Computed values

Q: What does ωB97M-V//ωB97X-D3(BJ) give for the gas-phase dissociation NbCl5(NHMe2)⁺ (in loosely held pieces) → NbCl5⁺ + HNMe2 (remark: not checked against measurements)?
A: The dissociation energy at 0 K is 2.56 eV.